| Crystal | Case | Theory | Remark | Passivation reaction energy (negative if exothermic) exchanging atoms with H2 molecules and O2 molecules (Fermi level at mid-gap of 4H-SiC) [eV] | ΔE_r of passivation by H2O releasing 1/2 H2 (ΔE_r < 0 exothermic), E_F = midgap of 4H-SiC [eV] |
|---|---|---|---|---|---|
| O vacancy with added OH near the interface of nitrided SiO2 on the polar faces of 4H-SiC | nitrided a-SiO2 on 4H-SiC(0001), Si face, interface 1, 0.9 Å into the SiO2 | DFT-r2SCAN | one site in one model; a lower structure may be missing; not checked against measurements | -4.37 | -1.89 |